Calculated properties

V3GaC (Cmcm) by r2SCAN → shear modulus 93.0 GPa, Young's modulus E 241 GPa, Poisson's ratio 0.29, density 6.49 g/cc, K 192 GPa, universal anisotropic index 0.76
rhombohedral ILiSrTe (R-3m) by r2SCAN → electronic band gap at the r2SCAN level without SOC 3.21 eV
tetragonal Bi$_{4}$PdRh$_{3}$Sr$_{2}$ (P-4m2) by r2SCAN+rVV10 → average Bader charge of Sr 1.42 e, average Bader charge of Rh -0.78 e, average Bader charge of Pd -0.58 e, average Bader charge of Bi 0.02 e
Ti2NiPd9 (P4/mmm) by r2SCAN → heat of formation -0.45 eV/atom